Simulation summary

subsurface interstitial H under the Si-terminated hexagonal MoSi2(10-11) surface, adsorbate density 9.8 H nm⁻² (7/cell), lowest-energy subsurface position of the weakest-bound atom for depths down to 2.15 Å, remaining adsorbates on the surface / rev-vdW-DF2 / lowest of the three vibrational frequencies of H (host atoms fixed) 617 cm-1 / second lowest of the three H normal-mode frequencies in a rigid host 1102 cm-1 / highest of three vibrational eigenfrequencies with only the H atom free to move 1347 cm-1
amorphous In-Ga-Zn oxide (In:Ga:Zn = 3:1:1), O atom (bonded to 1 In and 2 Zn; 3.73 Å from the defect) at interstitial H (charge +1; as a hydroxyl; nearest metals Zn at 2.4 Å, Zn at 2.4 Å, In at 2.7 Å, In at 2.9 Å and Ga at 3.0 Å) / r2SCAN meta-GGA (remark: not checked against measurements; a learned potential made the glass; without the cell's charged background, about 0.2 eV higher per unit of positive charge; with the core hole its sign may differ) / ΔEB(O 1s, initial state) with respect to the pristine-film O average -0.27 eV / defect-induced initial-state shift in the O 1s binding energy of the same atom 0.39 eV
the reaction Sc(MeCp)3* → Sc(cyclo[C(CH2)CHCHCHCH])(MeCp)2* + H* on Sc/Si-terminated ScSi(010) (axes c < a < b) / harmonic transition-state theory on RPBE//rev-vdW-DF2 (remark: an adsorbed state has a lower form, perhaps behind a barrier) / log10(kf/s⁻¹) at 200 °C 3.6 / log10(kf/s⁻¹) at 300 °C 5.2 / log10(kf/s⁻¹) at 400 °C 6.3
organosilicate glass (SiCOH) with 25% of its bridges as Si-CH2-Si (Si32C16O48H32 model), reaction Si-C + CH3OH → Si-OCH3 + H-C of one molecule with one Si-C bond, after the molecule has cleaved one typical 1.88 Å bond between the attacked Si center with 2 O and 2 C ligands and a leaving C connected to 2 H and 2 Si at 107, 108 and 118 degrees to that bond / r2SCAN+rVV10 (remark: the glass is a bond-switching model) / distance between the attacked Si and the leaving C 3.46 angstrom / distance between the attacked Si and the O of the molecule 1.63 angstrom / distance between the O of the molecule and the transferred H 2.23 angstrom / internuclear distance r from the migrating H to the leaving-group C 1.09 angstrom
otherwise adsorbate-free Si0.5Ge0.5(001) 2×1 surface, epitaxially strained to Si (−2.0%), reaction OH* → O* + H* (decomposition of an adsorbed fragment; the group's H moves to a surface Si atom that is two bonds from its site, and its O atom bonds to a surface Ge atom that is bonded to its site) at the two atoms of one dimer (Si-OH and Si-H), slab model with a 2.36 nm² lateral cell / HSE06-D3(BJ)//r2SCAN+rVV10 (remark: r2SCAN+rVV10 missed its lab check on barriers; its electronic state is in doubt; one random arrangement of the alloy) / activation energy 1.79 eV / backward reaction barrier 1.25 eV
Cu(P(CH3)3)Cp adsorbed on Al/Cu-terminated η2-CuAl(001) (axes b < c < a) / rev-vdW-DF2 (remark: this method missed its lab check) / formation energy (against Cu(P(CH3)3)Cp(g)) -1.92 eV / formation energy w.r.t. Cu(s) + CH4(g) + PH3(g) + H2(g) 5.79 eV
reaction Co(iPr-amd)2(g) + 24 H2O(g) → Co(s) + 12 CO2(g) + 4 HCN(g) + 39 H2(g), iPr-amd: N,N'-diisopropylacetamidinate / ωB97M-V with measured sublimation enthalpies (remark: this method missed its lab check) / ΔH_rxn(298 K) 19.26 eV
tetragonal titanium nitride (Ti2N) [No. 136], Re solute, rich limits from the elemental reference phases or the onset of spontaneous vacancy formation, neglecting secondary compound phases / r2SCAN meta-GGA (remark: not checked against measurements; a lower, disordered structure isn't counted; this route is in doubt) / equilibrium Ea for interstitial diffusion from the ground-state site, Ti-rich 4.44 eV / equilibrium Ea for interstitial diffusion from the ground-state site, N-rich 6.64 eV
alpha-Al2O3, La_Al-Zr_Al pair, charge 0, spin 1/2, about C3 symmetry, nucleus: O with 4 Al at 1.85 to 1.99 Å, 3.47 Å from the atom with the most spin, mean of 3 alike / HSE06 hybrid DFT / smallest-magnitude principal value of the ¹⁷O hyperfine tensor -1.05 MHz / oxygen-17 hyperfine interaction tensor eigenvalue with the middle absolute value -1.11 MHz / ¹⁷O A-tensor eigenvalue of largest magnitude -2.31 MHz / core-polarization contribution to the ¹⁷O isotropic hyperfine coupling constant 0.13 MHz
ruthenium substituting for aluminum at the Σ9 (221)[1-10] symmetric tilt grain boundary in CsCl-type NiAl, solute at the most compressed Al site of the GB, 1 atom per 0.74 nm² / r2SCAN meta-GGA (remark: not checked against measurements) / segregation energy from substitutional solution in the NiAl bulk (negative when the solute is bound) -0.41 eV
orthorhombic titanium silicide (TiSi) [No. 62], V_Si–P complex, P coordination: 2 Si + 7 Ti, incl. E_f(V_Si) vs. elemental Si, P source: PH3, H2 released / r2SCAN meta-GGA (remark: not checked against measurements) / heat of solution without zero-point correction -0.48 eV / ZPE-corrected solution energy -0.66 eV
hydroxylated rutile SnO2(110), with 4.7 terminal OH and 4.7 bridging OH per nm², reaction O-ZnEt* + H2O → O-Zn(OH)* + C2H6 (co-reactant's ligand exchange; following O-H* + ZnEt2 → O-ZnEt* + C2H6; the grafted Zn is bonded to one O and one OH of the surface), 1.29 nm² cell / transition-state theory on RPBE//r2SCAN+rVV10 (remark: r2SCAN+rVV10 missed its lab check on barriers; a lower path may exist; sensitive to the slab's thickness) / log10(k/s⁻¹) from the adsorbed state at 300 °C 3.7 / log10(k/s⁻¹) from the adsorbed state at 400 °C 5.0
In-Ga-Zn oxide (amorphous, 10:1:1 metal atomic ratio), O atom (bonded to 3 In; to 4 In without the defect; 1.89 Å from the defect) at interstitial H (charge +1; as a hydroxyl; nearest metals In at 2.8 Å, In at 2.9 Å, In at 2.9 Å, In at 3.0 Å and In at 3.0 Å) / HSE06 on r2SCAN geometries (remark: such values missed their lab check; a learned potential made the glass; includes a lasting rearrangement of the glass) / ¹⁷O quadrupole coupling C_Q (eQV_zz/h) 4.69 MHz
In-Ga-Zn oxide (amorphous, 2:1:1 metal atomic ratio), O atom (neighbours Ga at 1.83 Å (which has 4 O), In at 2.10 Å (6 O), In at 2.21 Å (6 O)), sample 5, generated by quenching, no defect introduced, smeared by 1 eV, energy axis anchored to the peak position measured for ZnO / r2SCAN with a full core hole (remark: not checked against measurements; a learned potential made the glass) / σ_peak (O K-edge absorption, 1st of 3 peaks) 1.28 Mb / O K-edge XAS intensity at the top of peak 2 of 3 (as a cross section) 0.67 Mb / oxygen K-edge X-ray absorption cross section at peak 3 of 3 0.51 Mb
4H-SiC [P63mc], P on C's site next to interstitial O, 4H polytype, charge 0, spin 1/2, on the quasi-cubic site of C, about C1 symmetry, nucleus: Si with 4 C at 1.91 to 1.93 Å, 3.18 Å from the atom with the most spin / HSE06 hybrid DFT (remark: this charge is never the stable one; probably depends on the cell's size; sensitive to the k-mesh) / site spin magnetisation (Voronoi-cell integration) 0.010 electrons / s-orbital spin population in the atom's PAW sphere 0.005 electrons / PAW-sphere p spin population of the atom 0.001 electrons / d-orbital spin population in the atom's PAW sphere 0.001 electrons
Pca2_1 ZrO2 (011) slab in vacuum (8 cation layers), c as polar axis, positive polar surface functionalized with OH⁻ and negative one with H⁺, areal density 2 per 38 Å² each / one-shot HSE06 on r2SCAN+rVV10 orbitals and geometries (remark: not checked against measurements; the bare film is only metastable; it may have no barrier to the lower form; sensitive to the arrangement of H; only metastable) / IP − IP_bare (each from the bulk valence band edge and averaged over both faces) -0.61 eV
AlH3(N(CH3)3) adsorbed on Al/Cu-terminated θ-CuAl2(101) / rev-vdW-DF2 (remark: a bond is so stretched that an adsorbate may be little more than its pieces) / ΔE_ZPE,ads 0.03 eV / net Bader charge of the adsorbate -0.84 e / ΔΦ_ads at an area of 1.41 nm² per adsorbate -1.31 eV / highest harmonic vibrational frequency of the adsorbate 3047 cm-1
(CH3)3CNH2(ads) → CH3C(CH2)(CH3)NH2(ads) + H(ads) on Ir(111) at a NH precoverage of 7.8 nm⁻², slab area 1.03 × 10⁻¹⁴ cm² per cell / optB88-vdW//rev-vdW-DF2 (remark: the same calculation in rev-vdW-DF2 missed its lab check on clean surfaces' barriers; the layer has a lower arrangement that the search missed; the barrier may be too high, as the path starts above the reactants' lowest state; the layer rearranges into a higher form than its reference, and a lower one may exist; it binds differently on the clean surface) / ETS(covered) − ETS(clean), both relative to the gas phase 1.86 eV
rutile GeO2 [No. 136], Ga_Ge defect, charge 0, spin 1/2, about Cs symmetry, nucleus: Ge with 6 O at 1.83 to 1.97 Å, 1.97 Å from the atom with the most spin / r2SCAN on HSE06 geometries (remark: the isotropic part lacks core polarization) / ⁷³Ge Fermi contact hyperfine interaction 7.16 MHz / uniaxial part (A∥ − A_iso)/2 of the Ge-73 hyperfine tensor 0.21 MHz
Zr at the coincidence interface of Ir(111) with Si-terminated 3C-SiC(111), one solute atom per 0.77 nm², matched at 4:3 surface cells, rotated by 30°, SiC strained by 1.9% and 1.9% / r2SCAN meta-GGA (remark: this method missed its lab check; an idealized interface, with no sites tried inside the SiC; the conductor would break within itself first) / solute-induced change in the work of separation per solute atom in the Rice-Wang model, solute on the Ir side after fracture (negative = embrittling) 0.27 eV / W_sep(segregated) − W_sep(clean), solute on the Ir free surface 0.06 J/m2
amorphous Si40O70 (SiOₓ, x = 1.75), reaction Si-Si + HBr → Si-Br + H-Si of one molecule with one Si-Si bond, for a typical Si–Si bond of 2.32 Å, with 3 O and 1 Si neighbors on the attacked atom and 2 O and 2 Si on the leaving atom, whose other bonds make angles of 106°, 106° and 117° with this bond / PBE0-D3(BJ) on r2SCAN+rVV10 geometries (remark: the glass is a bond-switching model) / calculated zone-center band gap of the bare supercell before adding the molecule 6.75 eV / calculated cell bandgap at the Γ point with the molecule adjacent, prior to reaction 6.80 eV / calculated Eg(Γ) at the transition state 5.66 eV / calculated zone-centre energy gap of the cell at the product geometry 6.12 eV
amorphous In-Ga-Zn oxide (In:Ga:Zn = 2:1:3), In atom (neighbours O at 2.06, 2.09, 2.11, 2.23 and 2.23 Å; nearest metal Ga at 3.00 Å; 3.19 Å from the defect) at an O vacancy with one H 3.5 Å away (charge 0; as H on metal; the missing O was bonded to 1 Ga and 3 Zn; the metals nearest to the vacant site are Zn at 1.6 Å, Zn at 2.0 Å, Zn at 2.0 Å, Zn at 2.2 Å and Zn at 3.2 Å) / LAK on r2SCAN geometries (remark: not checked against measurements; a learned potential made the glass; the isotropic part lacks core polarization; this form is never the stable one in HSE06) / isotropic hyperfine interaction with the indium-115 nucleus 33.0 MHz / principal hyperfine parameter Aii of ¹¹⁵In (smallest in magnitude) 23.0 MHz / ¹¹⁵In A-tensor principal value (middle by absolute value) 25.0 MHz / largest-magnitude eigenvalue of the In-115 hyperfine matrix 50.0 MHz
formation of [Mo(C5H7O2)(H2O)4]²⁺ and 2 H2O from [Mo(H2O)6]³⁺ and C5H7O2⁻ in aqueous solution, ligand, in any protonation state: acetylacetonate / LC-ωPBE-D3(BJ)/SMD//B3LYP-D4 with no outer waters (remark: the same calculation in ωB97M-V/SMD missed its lab check; the method's mean absolute error on like measurements is 10.4 log units) / binding constant expressed as log10 K at 25 °C 25.2
amorphous In-Zn oxide (In:Zn = 1:3), Zn atom (with a share of the trapped electrons; neighbours O at 1.93, 1.95 and 2.08 Å; nearest metal Zn at 2.44 Å; 1.69 Å from the defect) at an O vacancy with one H 3.7 Å away (charge -1; as H on metal; the missing O was bonded to 4 Zn; the metals nearest to the vacant site are Zn at 1.3 Å, Zn at 1.7 Å, Zn at 1.7 Å, Zn at 2.8 Å and In at 3.3 Å) / LAK on r2SCAN geometries (remark: such values missed their lab check; a learned potential made the glass; it may ionize in a larger cell; metals trap two of the electrons, and in HSE06 such forms are almost never as stable as charge +1; includes a lasting rearrangement of the glass; the sign means little, as η is near 1) / electric quadrupole interaction constant C_Q(⁶⁷Zn) 25.3 MHz / EFG tensor asymmetry 0.88